| formula | space group | system | functional | remark | computed E<sub>gap</sub> [eV] |
|---|---|---|---|---|---|
| Sc2TiVO6 | R3 | - | r2SCAN+rVV10 | not the ground state | 0.6 |
| InGaTeS | Cm, #8 | Cm ordering, 50% unlike pairs | TASK | - | 1.2 |